formula & symmetry & case & theory & remark & result \\
\hline
beta-Si3N4 & - & interstitial Au atom, net spin 0 μB at charge +1 and 1 μB at charge 0 & HISS & - & configuration-coordinate difference ΔQ between the q = +1 and q = 0 equilibrium geometries 1.36 amu^½ Å; maximum ionic displacement between the +1 and 0 charge states 0.17 Å \\
monoclinic HfO2 & #14 & Au on the Hf site, net spin 0 μB at charge -3 and 1 μB at charge -4 & r2SCAN & it has rearranged away from the named sites; one charge is never the lowest (negative U) & configuration-coordinate difference ΔQ between the q = -3 and q = -4 equilibrium geometries 6.89 amu^½ Å; maximum ionic displacement between the -3 and -4 charge states 0.52 Å \\